the aqueous equilibrium [Ti(OH)4(H2O)2] + H2PO2⁻ + H⁺ ⇌ [Ti(H2PO2)(OH)3(H2O)2] + H2O, ligand, in any protonation state: hypophosphite
functional: LC-ωPBE-D3(BJ)/SMD//B3LYP-D4 with no outer waters and a literature proton hydration energy
remark: not checked against measurements, and ωB97M-V/SMD's mean absolute error on binding constants is 8.1 log units
logarithmic equilibrium constant log K at 25 °C: 13.3

first intermediate in the aqueous cleavage of the Si-Si bond of Si(OSiH3)(SiH3)2-SiH3 (a cluster model of silicon under its native oxide) by OH⁻, 3 further explicit waters, etchant at 1 mol/L, associative path; at this point: adduct
functional: B3LYP-D4/C-PCM
Si-Si bond distance (bond to the leaving group): 2.348 angstrom

single Bi atom on free-standing graphene with a mono-H-terminated divacancy (4 rim atoms, one H each), at its adsorption site
functional: r²SCAN+rVV10
q_Bader(Bi): 0.34 e
Hirshfeld magnetic moment of Bi: 1.07 μ_B
total spin moment of the cell: 1 μ_B
shortest Bi-C distance: 2.42 angstrom

isolated system of one neutral magnesium atom and one neutral chromium atom, lowest potential curve found, separated-atom asymptote set to zero
functional: scalar-relativistic MP2
remark: not checked against measurements
interaction energy at a separation of 1 Å: 64.38 eV
interaction energy at a separation of 1.1 Å: 41.82 eV
interaction energy at a separation of 1.2 Å: 27.66 eV
interaction energy at a separation of 1.3 Å: 19.29 eV
interaction energy at a separation of 1.4 Å: 13.45 eV
interaction energy at a separation of 1.5 Å: 9.574 eV